DFT results

When Bi₃SbO₇ [C222₁, No. 20] is calculated with DFT-r2SCAN, the electrons per atom (filled shells, Bi 6s) is 1.8, the band centre from the valence band top (filled shells, Bi 6s) is -8.46 eV, the electrons per atom (filled shells, Bi 6p) is 1.3, the band centre from the valence band top (filled shells, Bi 6p) is -4.10 eV, the electrons per atom (filled shells, Sb 5s) is 0.7 and the band centre from the valence band top (filled shells, Sb 5s) is -8.82 eV.
We ran DFT-r2SCAN on Ag₂PbBiF₈ [P1̄, No. 2] and found that its electrons per atom (filled shells, Ag 4d) is 9.6, its band centre from the Fermi level (filled shells, Ag 4d) is -1.88 eV, its electrons per atom (filled shells, Pb 6s) is 1.9, its band centre from the Fermi level (filled shells, Pb 6s) is -5.07 eV, its electrons per atom (filled shells, Pb 6p) is 0.7 and its band centre from the Fermi level (filled shells, Pb 6p) is -4.25 eV.
When KLiBr₂ [Cmcm, No. 63] is calculated with r²SCAN+rVV10, the electrons per atom (filled shells, K 3p) is 6.0, the band centre from the valence band top (filled shells, K 3p) is -11.80 eV, the electrons per atom (filled shells, Br 4p) is 5.8 and the band centre from the valence band top (filled shells, Br 4p) is -1.01 eV.
We ran DFT-r2SCAN on CePt3 [Pm-3m] and found that its electrons per atom (filled shells, Ce 5d) is 2.6, its band centre from the Fermi level (filled shells, Ce 5d) is -4.21 eV, its electrons per atom (filled shells, Ce 4f) is 1.0, its band centre from the Fermi level (filled shells, Ce 4f) is -2.13 eV, its electrons per atom (filled shells, Pt 5d) is 8.9 and its band centre from the Fermi level (filled shells, Pt 5d) is -3.67 eV.
When C₄H₅ON₂I [P1̄, No. 2] is calculated with r²SCAN+rVV10, the electrons per atom (filled shells, C 2p) is 2.6, the band centre from the valence band top (filled shells, C 2p) is -5.30 eV, the electrons per atom (filled shells, H 1s) is 0.6, the band centre from the valence band top (filled shells, H 1s) is -6.09 eV, the electrons per atom (filled shells, O 2p) is 4.0 and the band centre from the valence band top (filled shells, O 2p) is -5.65 eV.
We ran DFT-r2SCAN on ScCr₂C₂ [Fddd, No. 70] and found that its electrons per atom (filled shells, Sc 3d) is 1.8, its band centre from the Fermi level (filled shells, Sc 3d) is -2.77 eV, its electrons per atom (filled shells, Cr 3d) is 5.1, its band centre from the Fermi level (filled shells, Cr 3d) is -2.85 eV, its electrons per atom (filled shells, C 2p) is 3.3 and its band centre from the Fermi level (filled shells, C 2p) is -4.29 eV.
We ran DFT-r2SCAN on La₂Au₄Al₃Ge [P4̄m2, No. 115] and found that its electrons per atom (filled shells, Al 3p) is 2.3, its band centre from the Fermi level (filled shells, Al 3p) is -3.05 eV, its electrons per atom (filled shells, Ge 4s) is 1.5, its band centre from the Fermi level (filled shells, Ge 4s) is -8.86 eV, its electrons per atom (filled shells, Ge 4p) is 2.9 and its band centre from the Fermi level (filled shells, Ge 4p) is -3.61 eV.
When US2I2 [C2/m] is calculated with r²SCAN+rVV10, the electrons per atom (filled shells, U 6d) is 2.4, the electrons per atom (filled shells, U 5f) is 2.9, the band centre from the valence band top (filled shells, U 5f) is -0.52 eV, the electrons per atom (filled shells, S 3p) is 4.1, the band centre from the valence band top (filled shells, S 3p) is -3.23 eV and the electrons per atom (filled shells, I 5p) is 5.1.
When C₁₄H₂₁NO [P2₁, No. 4] is calculated with r²SCAN+rVV10, the electrons per atom (filled shells, C 2p) is 2.9, the band centre from the valence band top (filled shells, C 2p) is -5.13 eV, the electrons per atom (filled shells, H 1s) is 0.7, the band centre from the valence band top (filled shells, H 1s) is -5.40 eV, the electrons per atom (filled shells, O 2p) is 4.6 and the band centre from the valence band top (filled shells, O 2p) is -3.88 eV.
We ran r²SCAN+rVV10 on Ca₄Rh [Cmce, No. 64] and found that its electrons per atom (filled shells, Rh 4d) is 9.2 and its band centre from the Fermi level (filled shells, Rh 4d) is -1.94 eV.
We ran DFT-r2SCAN on ZnIn₂SnF₆ [R3̄, No. 148] and found that its electrons per atom (filled shells, Zn 3d) is 10, its band centre from the valence band top (filled shells, Zn 3d) is -5.56 eV, its electrons per atom (filled shells, In 5s) is 1.5, its band centre from the valence band top (filled shells, In 5s) is -2.27 eV, its electrons per atom (filled shells, In 5p) is 0.7 and its band centre from the valence band top (filled shells, In 5p) is -4.19 eV.
We ran DFT-r2SCAN on Sr₂Pd₂Al [Fdd2, No. 43] and found that its electrons per atom (filled shells, Pd 4d) is 9.6, its band centre from the Fermi level (filled shells, Pd 4d) is -3.08 eV, its electrons per atom (filled shells, Al 3p) is 2.7 and its band centre from the Fermi level (filled shells, Al 3p) is -2.04 eV.
We ran r²SCAN+rVV10 on C₈H₁₂B₂N₄O₅ [P2₁2₁2, No. 18] and found that its electrons per atom (filled shells, C 2p) is 2.7, its band centre from the valence band top (filled shells, C 2p) is -4.71 eV, its electrons per atom (filled shells, H 1s) is 0.6, its band centre from the valence band top (filled shells, H 1s) is -5.89 eV, its electrons per atom (filled shells, B 2p) is 1.3 and its band centre from the valence band top (filled shells, B 2p) is -4.38 eV.
We ran DFT-r2SCAN on Lu₇Te [Cmcm, No. 63] and found that its electrons per atom (filled shells, Lu 5d) is 2.1, its band centre from the Fermi level (filled shells, Lu 5d) is -1.28 eV, its electrons per atom (filled shells, Lu 4f) is 14, its band centre from the Fermi level (filled shells, Lu 4f) is -5.07 eV, its electrons per atom (filled shells, Te 5s) is 1.6 and its band centre from the Fermi level (filled shells, Te 5s) is -12.64 eV.
When Cu₆GeSi [P4/mmm, No. 123] is calculated with DFT-r2SCAN, the electrons per atom (filled shells, Si 3p) is 3.4 and the band centre from the Fermi level (filled shells, Si 3p) is -4.49 eV.
We ran DFT-r2SCAN on SrPt₂InSn [P2₁/m, No. 11] and found that its electrons per atom (filled shells, Pt 5d) is 9.2, its band centre from the Fermi level (filled shells, Pt 5d) is -3.29 eV, its electrons per atom (filled shells, In 5s) is 1.3, its band centre from the Fermi level (filled shells, In 5s) is -5.70 eV, its electrons per atom (filled shells, In 5p) is 2.2 and its band centre from the Fermi level (filled shells, In 5p) is -3.04 eV.